r2SCAN+D3(BJ) predicts that Br4I3Cl in Imm2 (remark: doubtful: it relaxed to a cell whose proportions differ from the given one's by over 8%) has a conduction-band effective mass of 0.86 mₑ.
PBEsol gives Al2WO6 in P-31m a conduction-band effective mass of 1.52 mₑ.
PBEsol predicts that Al4GeO8 in C2/m has a conduction-band effective mass of 0.41 mₑ.
r2SCAN gives Cd5ZnTe3SSe2 in Cm a conduction-band effective mass of 0.11 mₑ.